Compound; System; Method; Remark; Result
a-In-Zn-O (cation ratio In:Zn = 2:1); O atom (bonded to 1 In and 2 Zn at 1.92 to 2.08 Å), quenched structure 4, no defects; HSE06 on r2SCAN geometries; "such values missed their lab check; a learned potential made the glass"; quadrupole coupling C_Q of ¹⁷O 4.39 MHz
amorphous In-Ga-Zn-O (In:Ga:Zn = 3:2:1); "O atom (bonded to 3 In; to 3 In and 1 Ga without the defect; 2.65 Å from the defect) at an O vacancy (charge +2; the missing O was bonded to 4 In; nearest metals In at 2.3 Å, In at 2.4 Å, In at 2.6 Å, In at 2.7 Å and Ga at 3.3 Å)"; LAK on r2SCAN geometries; "such values missed their lab check; a learned potential made the glass; the structure isn't a minimum in HSE06"; quadrupole coupling C_Q of ¹⁷O 3.05 MHz
a-In-Zn-O (cation ratio In:Zn = 1:1); O atom (bonded to 2 In and 2 Zn at 1.96 to 2.28 Å), quenched structure 7, no defects; HSE06 on r2SCAN geometries; "such values missed their lab check; a learned potential made the glass"; quadrupole coupling C_Q of ¹⁷O 1.72 MHz
a-In-Ga-O (cation ratio In:Ga = 3:1); "O atom (bonded to 3 In and 1 Ga; 3.41 Å from the defect) at an O vacancy holding one H (charge +1; as H on metal; the missing O was bonded to 3 In and 1 Ga; nearest metals Ga at 2.0 Å, In at 2.1 Å, In at 2.2 Å, In at 2.4 Å and In at 3.6 Å)"; HSE06 on r2SCAN geometries; "such values missed their lab check; a learned potential made the glass"; quadrupole coupling C_Q of ¹⁷O 2.75 MHz
amorphous Ga-Zn oxide (Ga:Zn = 5:1); "O atom (bonded to 3 Ga; 3.49 Å from the defect) at interstitial H (charge -1; as a hydroxyl; nearest metals Ga at 2.3 Å, Ga at 2.4 Å, Ga at 2.6 Å, Zn at 2.7 Å and Ga at 3.1 Å)"; LAK on r2SCAN geometries; "such values missed their lab check; a learned potential made the glass; metals trap two of the electrons"; quadrupole coupling C_Q of ¹⁷O 4.74 MHz
amorphous In-Ga-Zn-O (In:Ga:Zn = 1:3:2); "O atom (bonded to 1 In and 2 Ga; 2.91 Å from the defect) at an O vacancy with one H 3.9 Å away (charge -1; as H on metal; the missing O was bonded to 1 Ga and 3 Zn; the metals nearest to the vacant site are Ga at 1.6 Å, Zn at 1.6 Å, Ga at 2.0 Å, Ga at 3.2 Å and Ga at 3.3 Å)"; LAK on r2SCAN geometries; "such values missed their lab check; a learned potential made the glass; it may ionize in a larger cell; metals trap two of the electrons, and in HSE06 such forms are almost never as stable as charge +1; the sign means little, as η is near 1"; quadrupole coupling C_Q of ¹⁷O 4.22 MHz
amorphous In-Ga-Zn-O (In:Ga:Zn = 2:1:3); "O atom (neighbours Zn at 1.85 Å (which has 3 O), Zn at 1.93 Å (4 O), In at 2.07 Å (5 O); 3.37 Å from the defect) at an O vacancy (charge +2; the missing O was bonded to 1 Ga and 3 Zn; nearest metals Zn at 2.3 Å, Zn at 2.4 Å, Zn at 2.6 Å, Ga at 3.0 Å and Zn at 3.4 Å)"; LAK on r2SCAN geometries; "such values missed their lab check; a learned potential made the glass"; "quadrupole coupling C_Q of ¹⁷O 4.37 MHz; field-gradient asymmetry η 0.30"
amorphous In-Ga-Zn-O (In:Ga:Zn = 5:1:6); "O atom (bonded to 2 In and 2 Zn; 3.18 Å from the defect) at an O vacancy (charge +2; the missing O was bonded to 2 In and 2 Zn; nearest metals In at 2.2 Å, Zn at 2.5 Å, Zn at 2.5 Å, Zn at 2.9 Å and Zn at 3.2 Å)"; LAK on r2SCAN geometries; "such values missed their lab check; a learned potential made the glass; includes a lasting rearrangement of the glass"; quadrupole coupling C_Q of ¹⁷O -2.36 MHz
amorphous In-Ga oxide (In:Ga = 2:1); "O atom (bonded to 3 In and 1 Ga; 3.22 Å from the defect) at an O vacancy (charge 0; the missing O was bonded to 3 In and 1 Ga; nearest metals In at 2.0 Å, In at 2.1 Å, In at 2.1 Å, Ga at 2.3 Å and Ga at 4.0 Å)"; HSE06 on r2SCAN geometries; "such values missed their lab check; a learned potential made the glass; it may ionize in a larger cell"; quadrupole coupling C_Q of ¹⁷O -2.38 MHz
a-In-Ga-O (cation ratio In:Ga = 1:5); O atom (bonded to 3 Ga at 1.81 to 1.93 Å), quenched structure 5, no defects; HSE06 on r2SCAN geometries; "such values missed their lab check; a learned potential made the glass"; quadrupole coupling C_Q of ¹⁷O 4.14 MHz
amorphous In-Ga-Zn-O (In:Ga:Zn = 1:4:1); "O atom (bonded to 3 Ga; 3.21 Å from the defect) at an O vacancy (charge 0; the missing O was bonded to 1 In, 2 Ga and 1 Zn; nearest metals Ga at 1.5 Å, Zn at 1.7 Å, Ga at 2.3 Å, In at 2.3 Å and Ga at 3.5 Å)"; LAK on r2SCAN geometries; "such values missed their lab check; a learned potential made the glass"; quadrupole coupling C_Q of ¹⁷O 5.86 MHz
a-In-Zn-O (cation ratio In:Zn = 1:2); "O atom (bonded to 1 In and 3 Zn; 3.05 Å from the defect) at two interstitial H from a split H2 (charge 0; as one H on metal and a hydroxyl; the metals nearest to either H are Zn at 1.6 Å, Zn at 2.4 Å, Zn at 2.4 Å, Zn at 2.5 Å and In at 2.6 Å)"; DFT-r2SCAN; "such values missed their lab check; a learned potential made the glass"; "quadrupole coupling C_Q of ¹⁷O 2.64 MHz; field-gradient asymmetry η 0.66"